LiBi [P6_3/mmc]; r2SCAN; formation energy: -0.21 eV per atom
InCu5Sn2 [Pmm2]; PBEsol; computed band gap: 0.00 eV